Computed values

[DFT-PBEsol] Ru_5 cluster on α-cristobalite SiO2(101) (4.9 NH2/nm²), lowest-energy geometry found, no chemical reaction with the support (remark: the same calculation in r2SCAN+rVV10 missed its lab check; may include a change of the surface itself; an atom lies within the surface; the surface is metastable, as it has a lower form): per-atom dissociation energy of the supported cluster into isolated adatoms = 1.57 eV
[DFT-PBEsol] Ru_2 on H-terminated Si(100)-(2×1), one H per dimer atom, most stable structure found, including reactions with the surface (remark: the same calculation in r2SCAN+rVV10 missed its lab check; an atom lies within the surface; the lowest form lies wholly beneath the top layer; it reacts with the surface, and a lower structure may well be missing): per-atom dissociation energy of the supported cluster into isolated adatoms = 0.44 eV, energy per atom relative to the bulk metal = 1.05 eV